Ti₃AlC(001)/m-HfO₂(001)/Ti₃AlC(001) stack, Al atom (bonded to 1 F at 1.90 Å and 8 Ti at 2.65 to 3.16 Å; bonded to the added F; 4.1 Å into the electrode from the electrode's outer plane) at interstitial F (4.1 Å into the electrode from the electrode's outer plane) in a stack | LAK ΔSCF on r²SCAN geometries (remark: atoms' shifts narrowly missed their lab check; one small model of the interface; the stack's own moments are left out; the frozen core made Al's shifts 12% off in test molecules) | change in the same atom's Al 2p binding energy on introducing the defect: 0.83 eV